{"formula": "gas-phase dissociative ionization e⁻ + c-C4H6F2 → C4H6F⁺ (SMILES F[C]1CCC1) + F + 2 e⁻", "case": "parent molecule: 1,1-difluorocyclobutane", "xc": "CCSD(T)//ωB97X-D3(BJ)", "thermodynamic threshold (T = 0 K) [eV]": 12.32}
{"formula": "the gas-phase ion-pair formation e⁻ + Ga(CH2Ph)Cl2 → GaCl2⁻ + CH2Ph⁺ + e⁻", "xc": "ωB97M-V//ωB97X-D3(BJ)", "remark": "not checked against measurements", "thermodynamic threshold (T = 0 K) [eV]": 6.71}